First-principles data

PBEsol ΔSCF on r2SCAN geometries run on alpha-Al2O3 [R-3c], La on Al's site next to interstitial O, charge 0, atom: O with 3 Al at 1.83 to 1.96 Å and 1 La at 2.51 Å, 2.5 Å from the defect (remark: such values missed their lab check) finished: ΔE_B(O 1s) relative to the perfect crystal = -0.73 eV